First-principles data

Compound	Space group	System	Theory	Work function [eV]
orthorhombic ZrAl2	Cmmm	(5 1 1) surface	r²SCAN	4.03
monoclinic Ti2Pd5	C2/c	(1 0 1) surface	r²SCAN	4.07